DFT results

crystal  symmetry  system  functional  result
CdAlSbSe  R3m  (0001) plane strained biaxially by -2%  r2SCAN  energy relative to the unstrained cell 7.744 meV/atom; mean in-plane stress, positive in tension -2.191 GPa
La4Hg3Zn  P4/mmm  under an applied pressure of 8 GPa  PBEsol  volume 25 Å³ per atom